Computed values

With r²SCAN, we obtain for LiCdInSe₃ (Cm, monoclinic) (biaxially strained by +1.2% in the (001) plane) a lowest zone-center optical phonon frequency (negative if imaginary) of 48.50 cm^-1, an average ε_∞ of 5.747 and a mean long-wavelength refractive index of 2.397. Calculations on ordered Mg₀.₂₅Cd₀.₇₅O (P4̄3m, cubic) with r²SCAN yield a lowest zone-center optical phonon frequency (negative if imaginary) of 79.53 cm^-1, an orientation-averaged phonon thermal conductivity at room temperature of 10.54 W/m·K and a mean κ_lat of the monoisotopic crystal at room temperature of 10.94 W/m·K. With GGA-PBEsol, we obtain for LaBrClI (Pm, monoclinic) ([100], [010] shear strain component = +1.12%) a lowest zone-center optical phonon frequency (negative if imaginary) of 62.48 cm^-1. Calculations on Sn3HgS4 (Cmmm) with GGA-PBEsol yield a lowest zone-center optical phonon frequency (negative if imaginary) of 40.52 cm^-1. Calculations on CaClI (C2/m, monoclinic) (pressure: 1 GPa) with HSE06+D3 yield a lowest zone-center optical phonon frequency (negative if imaginary) of 42.98 cm^-1. Calculations on InGaMo2O8 (P-3m1) with GGA-PBEsol yield a lowest zone-center optical phonon frequency (negative if imaginary) of 20.49 cm^-1, an average ε_∞ of 3.801, a mean long-wavelength refractive index of 1.950 and a birefringence (n_e − n_o) of -0.110. With SevenNet-l3i5 (machine-learned potential), we obtain for Pb3HgSn2S6 (C2/m) a lowest zone-center optical phonon frequency (negative if imaginary) of 24.45 cm^-1. Calculations on Hf2PtSe3STe2 (Cm) (+2% biaxial strain in the (001) plane) with r²SCAN+D3(BJ) yield a lowest zone-center optical phonon frequency (negative if imaginary) of 47.69 cm^-1. Calculations on ordered GaP₀.₆Sb₀.₄ (R3m, rhombohedral) (biaxially strained by +3% in the (112̄0) plane) with PET-OMat-S (machine-learned potential) yield a lowest zone-center optical phonon frequency (negative if imaginary) of 36.13 cm^-1. Calculations on Mn₂RuSi (F4̄3m, cubic) with GGA-PBEsol (remark: doubtful) yield a lowest zone-center optical phonon frequency (negative if imaginary) of 263.5 cm^-1. Calculations on Pd4S (P-421c) (+3.6% uniaxial strain along [100], other dimensions held) with GGA-PBEsol yield a lowest zone-center optical phonon frequency (negative if imaginary) of 55.84 cm^-1. With GGA-PBEsol, we obtain for Li₂PtO₃ (lithium platinate) (C2/m, monoclinic) (uniaxial strain ∥ [100]: +2.25%) a lowest zone-center optical phonon frequency (negative if imaginary) of 108.1 cm^-1, an average ε_∞ of 5.506 and a mean long-wavelength refractive index of 2.347. With AM05, we obtain for SrZn₃O₄ (Pm3̄m, cubic) a lowest zone-center optical phonon frequency (negative if imaginary) of -188.9 cm^-1. Calculations on VS2 (R3m) (-1.2% uniaxial strain along [1-100]) with HSE06+D3(BJ) yield a lowest zone-center optical phonon frequency (negative if imaginary) of 240.3 cm^-1. Calculations on LaCu₄In (F4̄3m, cubic) (biaxially strained by -1% in the (001) plane) with GGA-PBEsol yield a lowest zone-center optical phonon frequency (negative if imaginary) of 103.6 cm^-1. Calculations on CsKLiP (R3m, rhombohedral) with GGA-PBEsol yield a lowest zone-center optical phonon frequency (negative if imaginary) of 68.38 cm^-1.